SnCa3S4 (P4/mmm) by HISS → calculated energy band gap 0.92 eV